DFT results

BeSiSb2 [P-4m2, No. 115] by HSE06, on the structure from r2SCAN => ε_∞ (HSE06) 11.87
α-hafnium nitride iodide by HSE06, on the structure from r2SCAN+D4 => ε_∞ (HSE06) 5.25
sodium calcium orthosilicate [P213, No. 198] by HSE06, on the structure from r2SCAN => ε_∞ (HSE06) 2.58
Cs2Y2W3O13 [P63/mmc, No. 194] by HSE06, on the structure from r2SCAN => ε_∞ (HSE06) 2.75
PdAsP [P-1, No. 2] by HSE06, on the structure from r2SCAN+rVV10 => ε_∞ (HSE06) 16.95
Rb3LuGe3O9 [P1, No. 1] by HSE06, on the structure from r2SCAN => ε_∞ (HSE06) 2.73
Ruddlesden–Popper Nd2Ti2O5S2 by HSE06, on the structure from r2SCAN => ε_∞ (HSE06) 5.65
RbNaHfO3 [Cmcm] by HSE06, on the structure from r2SCAN => ε_∞ (HSE06) 2.83
ordered Na0.5Li0.5NO3 [Pc, No. 7] by HSE06, on the structure from r2SCAN => ε_∞ (HSE06) 2.31
Zn2In(BO3)Br2 [R3, No. 146] by HSE06, on the structure from r2SCAN => ε_∞ (HSE06) 3.10
RbInO2 [R-3m, No. 166] by HSE06, on the structure from r2SCAN => ε_∞ (HSE06) 3.60
γ-potassium nitrate by HSE06, on the structure from r2SCAN => ε_∞ (HSE06) 2.14